Simulation summary

O3 Sr1 V1 (space group Pm-3m, no. 221), at the lattice parameters of SrMoO3 / PBE / electronic density of states near the Fermi level (within about 0.2 eV) 0.405 states/eV per atom / near-E_F spin polarization 25.35 % / largest single-site spin moment (m_max) 0.376 μ_B
TaNb2N3 (space group R32), -3% biaxial strain in the (0001) plane / PBEsol / a 4.925 Å / c 8.691 Å / density 11.15 g/cc / mean nearest-neighbour (NN) spacing 2.186 Å / minimum first-shell distance around Nb 2.188 Å / distance from niobium to the furthest atom in its first coordination sphere 2.195 Å
O8 Si1 Ti3 (space group C2, no. 5) / PBEsol / density 1.881 g/cc / mean nearest-neighbour (NN) spacing 1.726 Å / a 8.075 Å / lattice parameter b 8.088 Å / c 8.101 Å / β angle of the conventional unit cell 90.05 deg
Cd3 Pb3 S5 Se1 (space group P3m1, no. 156) / PBE / orientationally averaged effective hole mass (harmonic average) 1.290 m_0